Calculated properties

tetragonal Hf-Cd-Mg compound HfCdMg2 (P4/mmm, tetragonal) was studied in BEEF-vdW, where its electronic density of states near the Fermi level (within about 0.2 eV) equals 0.749 states/eV per atom and its Fermi velocity averaged over the Fermi surface equals 4.213 10⁵ m/s.

orthorhombic Nb-Re-Mo compound Nb4ReMo (Cmmm, orthorhombic) (under 3 GPa pressure) was studied in PBEsol, where its electronic density of states near the Fermi level (within about 0.2 eV) equals 0.553 states/eV per atom.

orthorhombic zirconium iridium silicide (ZrIr2Si) (Cmcm, orthorhombic) (-2.25% (010) biaxial strain, out-of-plane dimension fixed) was studied in PBEsol, where its electronic density of states near the Fermi level (within about 0.2 eV) equals 0.543 states/eV per atom, its strain energy E_s equals 31.65 meV per atom and its average in-plane stress (σ_xx + σ_yy)/2 (tensile > 0) equals -15.47 GPa.

Within HSE06, tetragonal zirconium tungsten silicide (Zr2WSi2) (P4/mbm, tetragonal) is found to have an electronic density of states near the Fermi level (within about 0.2 eV) of 0.242 states/eV per atom.